Simulation summary

At the r2SCAN meta-GGA level, a fluorine substitutional on oxygen complexed with the hydrogen interstitial in baddeleyite-type HfO$_{2}$ (charge 0, on the O site with 3 Hf at 2.04 to 2.14 Å) shows a ⟨q$_{Bader}$⟩ over 2 O atoms at 2.9 Å from the defect centre of -1.31 e, a q$_{Bader}$(O) for one atom 3.0 Å from the defect center of -1.30 e, a q$_{Bader}$(Hf) for one atom 3.0 Å from the defect center of 2.61 e, a q$_{Bader}$(Hf) for one atom 3.1 Å from the defect center of 2.65 e, a q$_{Bader}$(O) for one atom 3.2 Å from the defect center of -1.34 e and a q$_{Bader}$(O) for one atom 3.4 Å from the defect center of -1.29 e.

At the r2SCAN+rVV10 level, a surface W atom (bonded to H and 10 W; level with the adsorbate-free surface's top heavy atom; one of 3 alike) beside reacted HF (split into F (on W) and H (on W)) on clean W(110) surface (coverage 0.88 per nm²) (remark: other products may be lower) shows an interatomic distance between bonded W and H atoms of 2.04 Å, a shortest W–W bond length of 2.70 Å and a d$_{max}$(W–W) of 3.18 Å.

According to optB88-vdW//r2SCAN+rVV10, the reaction MoCl5 → MoCl4* + Cl* (with one of the surface's O pulled off it and onto the Mo) on amorphous TiO2 with 4.1 OH per nm² (1.46 nm² cell) (remark: r2SCAN+rVV10 missed its lab check on barriers; a higher saddle may lie on the way; includes a surface proton's move; one patch of a glass that a learned potential made; other bonds change too) has an E$_{TS}$ − E$_{IS}$, with the adsorbed state as initial state (IS) of 0.10 eV.

According to DFT (PBEsol), monoclinic Hf$_{0.5}$Zr$_{0.5}$O$_{2}$ of space group P21/c doped with La (12.5% of cation sites) and Ce (6.25% of cation sites), compensated by vacancies on 3.12% of O sites (stress-free, one quasi-random Hf13Zr13La4Ce2O62 cell) has a mean strain-clamped static permittivity, electronic plus ionic of 21.6, a lowest principal static dielectric constant at constant strain of 18.9, an intermediate principal clamped static permittivity ε^S of 22.0 and a maximum principal value of the clamped static dielectric tensor (constant strain) of 23.9.

According to B2GP-PLYP-D3(BJ)//ωB97X-D3(BJ), gaseous CH (name: methylidyne) has an adiabatic ionization energy (AIE) of 10.78 eV and an adiabatic electron affinity E$_{ea}$ of 1.19 eV.

According to LAK + Boltzmann transport with a constant mean free path, tetragonal YNi$_{2}$B$_{2}$C (space group I4/mmm) (r2SCAN structure) (remark: the same calculation in r2SCAN missed its lab check) has a normal Hall coefficient at 295 K (low field along a, negative for n-type conduction) of -2.76 ×10⁻¹⁰ m³/C, a low-field ordinary Hall coefficient R$_{H}$ at 295 K for B ∥ c of -2.27 ×10⁻¹⁰ m³/C and a directional mean of the ordinary Hall coefficient for ω$_{cτ}$ ≪ 1 at 295 K (R$_{H}$ < 0 for electrons) of -2.60 ×10⁻¹⁰ m³/C.

According to DFT (PBEsol), a SrTiO$_{3}$–SrZrO$_{3}$ perovskite superlattice with (111) orientation (1 and 1 cation planes in turn, stress-free, space group P21/c) (remark: not checked against measurements) has an ω$_{min}$ of the optical phonons at Γ (40-atom cell, nonanalytic term excluded) of 70 1/cm and a maximum zone-center optical frequency ω$_{max}$ for the 40-atom cell excluding LO-TO splitting of 799 1/cm.

According to RPBE on rescaled r2SCAN geometries, a freestanding 1.25 nm (001) film of orthorhombic TiSi (space group Pnma) (20 atomic layers, both faces Si/Ti-terminated and cut 1.13 Å above the next Si/Ti layer) (remark: this method missed its lab check on elements' work functions) has a work function Φ of 3.78 eV.

According to HSE06 on r2SCAN geometries, a Zn atom (bonded to 4 O; 3.86 Å from the defect) at an O vacancy (charge 0; the missing O was bonded to 4 Zn; nearest metals Zn at 1.7 Å, Zn at 1.8 Å, Zn at 2.0 Å, Zn at 2.1 Å and Zn at 2.8 Å) in a-InGaZnO (In:Ga:Zn = 1:1:4) (remark: such values missed their lab check; a learned potential made the glass) has a zinc-67 quadrupolar coupling C_Q of 21.9 MHz.

According to RPBE//rev-vdW-DF2, C2H5 adsorbed on Ir(211) (remark: the same calculation in rev-vdW-DF2 missed its lab check) has a formation energy ΔE$_{f}$ with respect to gaseous CH$_{4}$ and H$_{2}$ of 1.05 eV.

At the r2SCAN-D4//PBE0-D3(BJ) level, the gas-phase reaction InCp + NH3 → In(NH2) + CpH (remark: not checked against measurements; the saddle lies below the separated products; the barrier from the reactants' complex may be much higher) shows a Δ‡H (one step, 298 K, from separated reactants) of 92.6 kJ/mol.

At the binary-encounter-Bethe (BEB) theory on Hartree-Fock orbitals with an ωB97M-V threshold level, gaseous VOF (name: fluorooxovanadium) (remark: not checked against measurements; Hartree-Fock's electronic state may differ from DFT's) shows a total electron-impact ionization cross section at the peak of 6.01 Å² and an electron energy at the ionization cross section maximum of 101 eV.

According to rev-vdW-DF2, the reaction Ru(dmpd)* → Ru(CH3C(CH)CHC(CH2)CH3)* + H* on Ru(10-15) (dmpd: 2,4-dimethylpentadienyl) (remark: this method missed its lab check) has an E$_{TS}$ − E$_{IS}$, with the adsorbed reactant as initial state of 0.86 eV.

According to r2SCAN+rVV10, CO$_{2}$ on H-terminated Si(111), all top-layer Si dangling bonds capped by H (coverage 0.87 per nm², intact) has a min. nonbonded d(C···H), C in adsorbate, H in surface of 2.74 Å and a largest adsorption-induced change in C-O bond length of 0.001 Å.

At the PBEsol (partly with r2SCAN force constants) + T-matrix and Boltzmann transport level, a fluorine substitutional on arsenic in zincblende GaAs (charge +2, F relaxed off the site, no free-carrier scattering, 1e20 defects/cm³) (remark: the same calculation in r2SCAN missed its lab check on dopants that give free carriers; the defect's scattering is probably a little low) shows a phonon heat conductivity at a temperature of 200 K of 19.9 W/(m K), a phonon heat conductivity at a temperature of 400 K of 12.3 W/(m K) and a phonon heat conductivity at a temperature of 600 K of 9.03 W/(m K).

According to r2SCAN meta-GGA, a freestanding 4.01 nm (110) film of cubic Mo (space group Im$\bar{3}$m) (18 atomic layers) has a separation of atomic planes 1 and 2 from the top after relaxation of 2.125 Å, a separation of atomic planes 2 and 3 from the top after relaxation of 2.245 Å and a separation of atomic planes 3 and 4 from the top after relaxation of 2.234 Å.

According to DFT (PBEsol), TiO$_{2}$ in the rutile structure with Nd on 1 of the Ti sites and H on 1 of the interstitial sites in 8 formula units (lowest arrangement found, stress-free, space group P1, the ideal rutile cell's axes a ≤ b, single domain at 0 K and fixed strain) (remark: the same calculation in r2SCAN+rVV10 missed its lab check; the rutile cell is partly reconstructed; the cell is polar, so this may be a frozen ferroelectric's response; undoped rutile TiO2 comes out much too soft) has a ΔD/(ε$_{0}$ ΔE) along c between E = ±1 MV/cm of 55.9, an induced dipole moment per unit volume at 1 MV/cm along +c or −c, whichever is dielectrically stiffer of 4.82 μC/cm², a W$_{st}$ at 1 MV/cm (along c, stiffer sense) of 2.38 J/cm³, an induced polarization P$_{ind}$ at E = 1 MV/cm (along c, softer polarity) of 4.90 μC/cm² and a stored energy density W at E = 1 MV/cm (E ∥ c, softer sense) of 2.43 J/cm³.

According to LAK + Boltzmann transport with a constant mean free path, tetragonal Hf$_{3}$Sb (space group I$\bar{4}$) (r2SCAN structure) (remark: the same calculation in r2SCAN missed its lab check; so anisotropic that a polycrystal's value can lie far from the mean) has a n$_{H}$(295 K) from the magnitude of the mean Hall coefficient of 0.782 ×10²² cm⁻³ and a μ$_{H}$/λ at 295 K (mean free path λ in nm) of 1.77 cm² V⁻¹ s⁻¹.

According to r2SCAN with HSE06 band edges, the chlorine interstitial in inverse spinel Zn$_{2}$SnO$_{4}$ (space group P4$_{1}$22) (in the growth that favours it most, with chemical potentials relative to the elements of -1.2 eV for Cl) (remark: a lower state may be missing; the defect may not keep this charge in a larger cell; not checked against measurements) has a formation energy at the VBM for charge state +2 of 2.96 eV.

According to one-shot HSE06 on r2SCAN+rVV10 orbitals and geometries, a free-standing (101) slab of polar orthorhombic (Pca21) Hf$_{0.5}$Zr$_{0.5}$O$_{2}$ with 8 cation layers (polar axis c, Hf and Zr in alternate planes, with 2 H2O taken up on each face and 1 × (H⁺ taken off on the positive face and H⁺ added on the negative face) per 37 Å² cell) (remark: not checked against measurements; sensitive to the arrangement of H; the k-mesh can miss a band edge) has an ionization energy at the positive polar face of 7.45 eV, an IP (P⁻ surface) of 6.18 eV, an electron affinity of the positive polar surface of 1.92 eV, an electron affinity of the negative polar surface of 0.65 eV and a computed energy band gap (counting any surface states) of 5.5 eV.

According to TASK, vacant O site near the boundary between non-crystalline Al$_{2}$O$_{3}$ and non-crystalline In$_{3}$GaZn$_{2}$O$_{8}$ (0.6 Å into the amorphous In3GaZn2O8 from interface 2) (remark: one site in one model; shallow levels aren't counted; a lower structure may be missing) has a preferred charge state for a Fermi level at the valence band top of amorphous In$_{3}$GaZn$_{2}$O$_{8}$ of 2 e and a stable charge state with the Fermi level at the conduction band minimum of a-In$_{3}$GaZn$_{2}$O$_{8}$ of 0.00 e.

At the rev-vdW-DF2//r2SCAN+rVV10 level, the reaction Sn(CH3)3* + F* + Al(CH3)3(g) → Sn(CH3)4* + AlF(CH3)2(g) at a top Sn atom (originally bonded to 6 F) on SnF$_{4}$(001) surface (1.65 nm² cell) (remark: not checked against measurements; a state is an ion pair, not a neutral adsorbed molecule; a state may be metastable) shows a reaction energy of the ligand's uptake of -0.89 eV.

At the B2GP-PLYP-D3(BJ)//ωB97X-D3(BJ) level, the gas-phase reaction e + Zr(SH) → Zr⁺ + SH + 2e (remark: not checked against measurements; a ground state's spin is unsure; an atom's spin-orbit lowering may be too small; the neutral has a lower form) shows a thermochemical threshold E$_{th}$(0 K) of 9.98 eV.

According to B2GP-PLYP-D3(BJ)//ωB97X-D3(BJ), the gas-phase ion-pair formation e⁻ + MgCp(SMe) → MgCp⁺ + SMe⁻ + e⁻ (remark: not checked against measurements) has a thermochemical threshold E$_{th}$(0 K) of 8.08 eV.

At the ωB97M-V//ωB97X-D3(BJ) level, the gas-phase dissociative ionization e⁻ + RhCl2(NH2) → RhCl2⁺ + NH2 + 2 e⁻ (remark: not checked against measurements; a ground state's spin is unsure) shows a thermochemical threshold E$_{th}$(0 K) of 12.30 eV.

According to ωB97M-V//ωB97X-D3(BJ), the gas-phase dissociation PdCp(NH2)⁺ → PdCp + NH2⁺ (remark: not checked against measurements; a structure keeps a stray imaginary mode) has an energy change on dissociation at 0 K of 6.04 eV.

According to LAK on r2SCAN geometries, an In atom (bonded to 6 O; to 5 O without the defect; 3.02 Å from the defect) at interstitial H (charge -1; as a hydroxyl; nearest metals Zn at 2.5 Å, In at 2.7 Å, Ga at 2.9 Å, In at 3.0 Å and In at 3.0 Å) in InGaZnO$_{4}$ (amorphous, quench rate = 270 K/ps) (remark: such values missed their lab check, which had only other elements; a learned potential made the glass; it may ionize in a larger cell; metals trap two of the electrons, and in HSE06 such forms are almost never as stable as charge +1; the sign means little, as η is near 1) has a ¹¹⁵In quadrupolar coupling constant C_Q of 243 MHz.

At the binary-encounter-Bethe (BEB) theory on Hartree-Fock orbitals with an ωB97M-V threshold level, gaseous SeO2(OH) (name: hydroxodioxoselenium) (remark: not checked against measurements; its ionization threshold is unsure) shows a 100 eV total electron ionisation (EI) cross-section of 6.94 Å², a 200 eV total electron ionisation (EI) cross-section of 6.01 Å², a 500 eV total electron ionisation (EI) cross-section of 3.77 Å² and a 1000 eV total electron ionisation (EI) cross-section of 2.34 Å².

According to PBEsol + Boltzmann transport with a constant mean free path, β-NbPd$_{3}$ (r2SCAN structure, axes c < a < b) (remark: the same calculation in r2SCAN missed its lab check; a component's sign depends on the scattering that is assumed; so anisotropic that a polycrystal's value can lie far from the mean) has a normal Hall coefficient at 295 K (low field along a, negative for n-type conduction) of 1.96 ×10⁻¹⁰ m³/C, a low-field ordinary Hall constant at 295 K for a field applied along the b direction (positive if hole-like) of -2.30 ×10⁻¹⁰ m³/C, a low-field ordinary Hall coefficient R$_{H}$ at 295 K for B ∥ c of 3.69 ×10⁻¹⁰ m³/C and a directional mean of the ordinary Hall coefficient for ω$_{cτ}$ ≪ 1 at 295 K (R$_{H}$ < 0 for electrons) of 1.11 ×10⁻¹⁰ m³/C.

At the r2SCAN meta-GGA level, an O atom (bonded to 2 In and 1 Ga; 3.16 Å from the defect) at an O vacancy (charge 0; the missing O was bonded to 1 In, 1 Ga and 2 Zn; nearest metals In at 1.5 Å, Ga at 1.8 Å, Zn at 1.8 Å, Zn at 2.8 Å and Ga at 3.7 Å) in amorphous In-Ga-Zn oxide (In:Ga:Zn = 2:1:1) (remark: such values missed their lab check; a learned potential made the glass) shows a nuclear quadrupole coupling constant C_Q of ¹⁷O of 4.51 MHz and a η$_{Q}$ of 0.42.

At the RPBE//r2SCAN+rVV10 level, the reaction Al(NMe2)* + F* + HNMe2(g) → Al(NMe2)2* + HF(g) at a top Al atom (originally bonded to 5 F) on α-AlF$_{3}$(01$\bar{1}$2) at its fivefold-coordinated site (1.92 nm² cell) (remark: not checked against measurements; a state may be metastable) shows a reaction energy of the ligand's uptake of 1.65 eV.

According to scalar-relativistic MP2, an isolated pair of neutral Co and Xe atoms (lowest electronic state found, relative to the separate atoms) (remark: not checked against measurements) has a pair interaction energy at an interatomic distance of 2.8 Å of 0.094 eV.